DFT results

K3AgAu2Cl9 (space group P-3m1) | r2SCAN+rVV10 | field gradient Vzz (Au) 0.87 ×10²¹ V/m² | field gradient's asymmetry (Au) 0.00 | quadrupole coupling size (Au) 11.6 MHz | highest NQR line (Au) 5.78 MHz
Ba2LaTaO6 (space group P21/c), Ba on La's site | r2SCAN with HSE06 band edges (remark: further charges may be stable) | transition level above valence band (0/-1) 1.08 eV | transition level below conduction band (0/-1) 4.02 eV
Hf2ON2 (space group P1, no. 1), sulfur at the nitrogen position (S_N), 1a site (0.98, 0.2, 0.92), most favorable growth conditions for the defect | r2SCAN with HSE06 band edges | formation energy with Fermi level at valence band top (charge +1) 0.14 eV | formation energy with Fermi level at valence band top (charge 0) 3.29 eV
Zn3BeSe4 (space group P-43m, no. 215), interstitial zinc (Zn_i) | r2SCAN with HSE06 band edges | transition level below conduction band (+2/0) 0.88 eV | transition level above valence band (0/-2) 2.98 eV | transition level below conduction band (0/-2) 0.01 eV
Sb2SeS2 (space group Pnma, no. 62), selenium vacancy defect (Vac_Se) | HSE06 hybrid DFT (remark: further charges may be stable; By its imaginary polar vibration the perfect crystal would distort at 0 K, and these numbers are for the undistorted form) | transition level above valence band (+2/0) 0.32 eV | transition level below conduction band (+2/0) 0.41 eV
hcp iridium (space group P63/mmc, no. 194), 193Ir nuclear gamma resonance (NGR) spectrum | r2SCAN meta-GGA | quadrupole splitting (Ir) 0.22 mm/s | field gradient Vzz (Ir) 1.44 ×10²¹ V/m² | field gradient's asymmetry (Ir) 0.00
La2AgAu2 (space group P4/mbm, no. 127) | r2SCAN meta-GGA | field gradient's asymmetry (La) 0.08
K3MnBr5 (space group I4/mcm, no. 140) | r2SCAN + SOC | orbital moments (spins along c, Mn) 0.012 μB | orbital moments (spins along a, Mn) 0.014 μB
PdAu2Zn6 (space group C2/m, no. 12), 197Au nuclear gamma resonance (NGR) spectrum | r2SCAN meta-GGA | quadrupole splitting (Au) -1.03 mm/s | field gradient Vzz (Au) -9.51 ×10²¹ V/m² | field gradient's asymmetry (Au) 0.33
NaMnVCl6 (space group P-31c, no. 163) | r2SCAN + SOC | magnetic anisotropy constant -0.15 MJ/m³ | magnetic anisotropy energy -0.098 meV per magnetic atom
Fm-3m LaSb(100) on Fd-3m ZnAl2S4(100) | r2SCAN+rVV10 | shortest distance across 2.50 Å | interface dipole -0.68 eV
CoFeTe4 (space group P21/c) | r2SCAN meta-GGA | sizes of spin moments (with spin-orbit coupling, Co) 1.10 μB | sizes of spin moments (with spin-orbit coupling, Fe) 2.33 μB | net spin moment (with spin-orbit coupling) 2.99 μB per formula unit
Sr6Pd5O15 (space group C2, no. 5), oxygen vacancy defect (Vac_O), 4c (0.14, 0.85, 0.85) | r2SCAN with HSE06 band edges | unpaired electrons (charge -2) 2
Sn3As2Te2S4 (space group R-3m, no. 166), conduction-band electrons | r2SCAN + SOC (remark: The undoped crystal's own electrons and holes change the coefficient by 10 μV/K or more up to 10¹⁸ per cm³ at 300 K, up to 10¹⁹ at 600 K and up to 10²⁰ at 900 K, and the second set's often at heavier doping and lower temperature too. Those values, of which some even have their sign reversed, hang on the gap, and on giving electrons and holes the same relaxation time. r2SCAN usually makes a gap too narrow. HSE06 gives these bands a gap of 0.18 eV) | highest power factor over relaxation time (300 K) 10 ×10¹⁰ W/(m K² s) | highest power factor over relaxation time (600 K) 32 ×10¹⁰ W/(m K² s) | highest power factor over relaxation time (900 K) 53 ×10¹⁰ W/(m K² s)
1L-WSe2 with an a-Ti0.8Y0.2O1.9 overlayer | r2SCAN with hybrid band edges (remark: a learned potential made the glass; this method failed its lab check) | electron barrier 0.127 eV
Ag3IrI2Cl6 (space group C2/m, no. 12), 193Ir nuclear gamma resonance (NGR) spectrum | r2SCAN+rVV10 | quadrupole splitting (Ir) 1.10 mm/s | field gradient Vzz (Ir) 6.79 ×10²¹ V/m² | field gradient's asymmetry (Ir) 0.56
Fe2Zn5 (space group P4/mbm) | r2SCAN + SOC | magnetic anisotropy constant 0.0050 MJ/m³ | magnetic anisotropy energy 0.0015 meV per magnetic atom
PtCu2Au (space group Pmmm, no. 47) | r2SCAN meta-GGA | field gradient Vzz (Pt) 7.38 ×10²¹ V/m² | field gradient's asymmetry (Pt) 0.99
Y3Au2 on InP(001) | r2SCAN meta-GGA | interface energy -1.64 J/m²
Y2Cu2O2SeS (space group P4mm) | r2SCAN + SOC | undoped conductivity over relaxation time (a, 900 K) 9.8e-05 ×10¹⁸ per Ω m s | undoped conductivity over relaxation time (c, 900 K) 3.7e-05 ×10¹⁸ per Ω m s
Rb4UNp3S8 (space group R-3m, no. 166) | r2SCAN+rVV10 | mean Bader charge (Rb) 0.79 e | mean Bader charge (U) 1.96 e | mean Bader charge (Np) 1.86 e | mean Bader charge (S) -1.34 e
tetragonal palladium(II) oxide (space group P42/mmc, no. 131), hole-type charge carriers | HSE06 + SOC | highest power factor over relaxation time (300 K) 9.6 ×10¹⁰ W/(m K² s) | highest power factor over relaxation time (600 K) 32 ×10¹⁰ W/(m K² s) | highest power factor over relaxation time (900 K) 59 ×10¹⁰ W/(m K² s)
RhPd7Pt4 (space group P-3m1, no. 164) | r2SCAN + SOC | magnetic anisotropy constant 2.81 MJ/m³ | magnetic anisotropy energy 3.2 meV per magnetic atom | magnetic anisotropy field 23 T | magnetic hardness parameter 6.05 | bound on the energy product 19 kJ/m³
Ca3Al3NbSi2O14 (space group P321), W on Nb's site, in the growth that favours it most | r2SCAN with HSE06 band edges | formation energy with Fermi level at valence band top (charge +1) -3.29 eV | formation energy with Fermi level at valence band top (charge 0) 0.92 eV | formation energy with Fermi level at valence band top (charge -1) 5.93 eV
BaIn2P2 (space group P21/m, no. 11), hole-type charge carriers | HSE06 + SOC | Seebeck coefficient at 300 K (doping 1e+21 per cm³) 27 μV/K
YSc3O6 (space group Ia-3, no. 206), manganese at the scandium position (Mn_Sc), Δμ at the growth limit of lowest defect ΔHf | r2SCAN with HSE06 band edges (remark: further charges may be stable) | formation energy with Fermi level in mid gap 0.88 eV
ThGa2 (space group P6/mmm, no. 191) | HSE06 + SOC | undoped Seebeck coefficient (a, 300 K) -36 μV/K | undoped Seebeck coefficient (a, 600 K) -61 μV/K | undoped Seebeck coefficient (a, 900 K) -70 μV/K | undoped Seebeck coefficient (c, 300 K) -50 μV/K | undoped Seebeck coefficient (c, 600 K) -86 μV/K | undoped Seebeck coefficient (c, 900 K) -102 μV/K
sodium hexachlororhodate (Na3RhCl6) (space group P-31c, no. 163), conduction-band electrons | r2SCAN + SOC (remark: The electrons are so heavy that they may hop rather than move in bands, which the calculation assumes) | highest power factor over relaxation time (300 K) 9.2 ×10¹⁰ W/(m K² s) | highest power factor over relaxation time (600 K) 9.7 ×10¹⁰ W/(m K² s)
Sr2ScTaO6 (space group P21/c), W on Ta's site, in the growth that favours it most | r2SCAN with HSE06 band edges (remark: further charges may be stable) | formation energy with Fermi level in mid gap -1.40 eV
strontium chromite (SrCrO3) (space group P4/mbm, no. 127) | r2SCAN + SOC | orbital moments (spins along c, Cr) -0.033 μB | orbital moments (spins along b, Cr) -0.023 μB
SrCa3Ir (space group C2/m, no. 12), 193Ir nuclear gamma resonance (NGR) spectrum | r2SCAN meta-GGA | quadrupole splitting (Ir) -1.63 mm/s | field gradient Vzz (Ir) -10.6 ×10²¹ V/m² | field gradient's asymmetry (Ir) 0.08
BaV8O21 (space group P-1), Cl on O's site, site 2i at 0.03 0.82 0.45, in the growth that favours it most | r2SCAN with HSE06 band edges (remark: further charges may be stable) | formation energy with Fermi level at valence band top (charge +1) -0.81 eV